Calculated properties

When In6Ga2Te3Se3S2 (space group Cm) is calculated with rev-vdW-DF2, the energy of mixing from In3GaSe3S and In3GaTe3S in the R3m structure is 4.823 meV/atom.